Calculated properties

La4Ni5PtMn2Si8 in No. 121; r²SCAN; total magnetic moment per atom 0.3 μB per atom
Ti2VO6 in No. 58; optB88-vdW; total magnetic moment per atom 0.1 μB per atom
Fe2CoAuN in P4/mmm; OFR2; total magnetic moment per atom 1.3 μB per atom
VPtS4 in No. 12; LDA; total magnetic moment per atom 0.1 μB per atom
Fe3Ni4(001) surface in No. 71, thickness t = 8.7 Å; PBEsol; total magnetic moment per atom 1.5 μB per atom
Co2Pt2NiAl, (110) film, about 8 Å thick, with B for the outermost Al; HSE06; total magnetic moment per atom 0.9 μB per atom
KUF6(11-20) surface in No. 148, thickness t = 7.7 Å; PBEsol; total magnetic moment per atom 0.1 μB per atom
Sr2IrNiO6(100) surface in No. 87, thickness t = 5.5 Å; PBEsol; total magnetic moment per atom 0.3 μB per atom
CoSe2, slab cut parallel to the (001) plane, around 10 angstroms thick, outermost selenium swapped out for sulfur; LDA; total magnetic moment per atom 0.1 μB per atom
YNi2Ge, slab cut parallel to the (10-10) plane, film thickness ~10 Å, plane indexed on the ordered lattice, Co replacing the outermost Ni atoms; PBEsol; total magnetic moment per atom 0.2 μB per atom
Ti3Pd2 in No. 123; HSE06; total magnetic moment per atom 0.4 μB per atom
Mn2Ga2Si(10-10) surface in No. 164, thickness t = 10.4 Å; r²SCAN; total magnetic moment per atom 1.1 μB per atom
Ti2ZrMoSe8 in No. 12, two-dimensional crystal, 2-layer; HSE06; total magnetic moment per atom 0.2 μB per atom
Sr4IrRuO8 in No. 65; HISS; total magnetic moment per atom 0.2 μB per atom
HfCrFeAl in No. 216; r²SCAN; total magnetic moment per atom 0.8 μB per atom
VPtSSe3 in No. 8, two-dimensional crystal, 2-layer; r²SCAN+D3(BJ); total magnetic moment per atom 0.2 μB per atom
Co4Pd5Ni4 in I4/m; PBEsol; total magnetic moment per atom 0.9 μB per atom
EuCuOSe(100) surface in No. 129, thickness t = 3.9 Å; PBEsol; total magnetic moment per atom 1.6 μB per atom
MnAu2Ag(100) surface in No. 119, thickness t = 6.0 Å; TASK; total magnetic moment per atom 1.2 μB per atom
SrCuCo2F8(010) surface in No. 65, thickness t = 10.8 Å; HSE06; total magnetic moment per atom 0.6 μB per atom
VIr2 in I41/amd, (001) surface, 5.8 Å film; r²SCAN; total magnetic moment per atom 0.3 μB per atom
GdTe2 in P4/nmm, (100) surface, 11.0 Å film; HISS; total magnetic moment per atom 2.3 μB per atom
MnIr2Ni6(001) surface in No. 2, thickness t = 10.8 Å; HSE06 (remark: not the ground state); total magnetic moment per atom 1.1 μB per atom
NaCuF3(100) surface in No. 62, thickness t = 11.1 Å; HSE06 (remark: doubtful: two programs disagree under PBEsol); total magnetic moment per atom 0.2 μB per atom